Calculations on CsLi2Sb (No. 59) with GGA-PBEsol yield a calculated direct band gap of 0.876 eV.
With HSEsol, we obtain for the (100) CsKS surface (No. 129) (7.6 Å thick) a calculated band-gap energy of 2.22 eV.
With SG4, we obtain for a two-dimensional crystal of HfNb2Se6 (No. 12) (2-layer) a N(E) within ~0.2 eV of E_F of 0.589 states/eV per atom.
Calculations on the (110) WMn2Ga surface (No. 123) (8.4 Å thick) with HSE06 (remark: doubtful: it includes the strain energy of another functional's geometry) yield a specific surface energy of 1.46 J/m².